First-principles data

According to r²SCAN+rVV10 with HSE06 band edges, Cd(10-10)/WSSe monolayer (Se side down) (remark: this method failed a lab check: a barrier's change between two contacts, against spectra) has a φBn of 0.853 eV and a φBp of 1.08 eV. At the r²SCAN+rVV10 level, a Pm-3m LaB6(111)/Fm-3m Cu(111) stack shows an interfacial work of separation of 2.18 J m-2, a minimum atom–atom distance between film and substrate of 2.05 angstrom and a contact potential difference of -1.01 eV.